DFT results

compound; space group; functional; estimated depth of the Ce³⁺ 5d level below the conduction band edge [eV]
strontium thiogallate; Fddd; r2SCAN+U, at the ground state's structure; 1.03
Sr3Al3N5; P-1; PBEsol, at the ground state's structure; 0.52
BaSi2O2N2; Pbcn; PBEsol, at the ground state's structure; 0.79
BaGdCl5; C2/c; PBEsol, at the ground state's structure; 1.03
dolomite-type SrSn(BO3)2; -; r2SCAN+U, at the ground state's structure; 0.33
La3YO6; R-3; PBEsol, at the ground state's structure; -0.11
cesium sodium gadolinium chloride double perovskite; -; r2SCAN+U, at the ground state's structure; 0.95
Gd3NCl6; P-1; r2SCAN+U, at the ground state's structure; 0.41
LaSiO3F; P-62c; r2SCAN+U, at the ground state's structure; 0.95
SrYF5; C2/c; PBEsol, at the ground state's structure; 1.23
YAlSiO5; Pbam; r2SCAN+U, at the ground state's structure; 0.61
La9Al5Se21; R3; r2SCAN+U, at the ground state's structure; 0.15
NaLa(CO3)2; Pmc2_1; PBEsol, at the ground state's structure; 0.45
BaCdCl4; I4_1/a; r2SCAN+U, at the ground state's structure; 1.00
Na3GdI6; C2; PBEsol, at the ground state's structure; 1.04
Sr2La2O5; Cc; r2SCAN+U, at the ground state's structure; 0.67
witherite (barium carbonate); -; r2SCAN+U, at the ground state's structure; 1.25
NaYI4; P2/m; r2SCAN+U, at the ground state's structure; 0.65
LaHBrF; R-3m; PBEsol, at the ground state's structure; 0.46
SrB2S4; R-3; r2SCAN+U, at the ground state's structure; 0.87
La2Mo3O12; C2/c; PBEsol, at the ground state's structure; 0.16
RbLuO2; R-3m; r2SCAN+U, at the ground state's structure; 0.42
Y3AlO6; Cmc21; r2SCAN+U, at the ground state's structure; 0.81
SrSCl; Immm; PBEsol, at the ground state's structure; 0.78
yttrium borate; Cmcm; PBEsol, at the ground state's structure; 0.89
GdB2O4(OH); P2_1/c; r2SCAN+U, at the ground state's structure; 0.73
Ba3ZnO4; Pnma; r2SCAN+U, at the ground state's structure; 0.58
Y3GaO6; Cmc2_1; r2SCAN+U, at the ground state's structure; 0.09
sodium gadolinium sulfide; R-3m; PBEsol, at the ground state's structure; 0.14
rhombohedral gadolinium oxyfluoride; -; r2SCAN+U, at the ground state's structure; 0.40
K3GdF6; P2_1/c; PBEsol, at the ground state's structure; 0.10
SrLaGa3O7; Cmm2; r2SCAN+U, at the ground state's structure; -0.35